formula	symmetry	method	result
Ru₂Si (ruthenium silicide)	Pnma, #62	optB86b-vdW	energy of formation -0.4 eV per atom
Na₂MgSnS₄ (sodium magnesium tin sulfide)	C2, #5	r2SCAN+rVV10	lowest optical vibration 90 cm⁻¹; highest vibration at Γ, with the longitudinal shift 429 cm⁻¹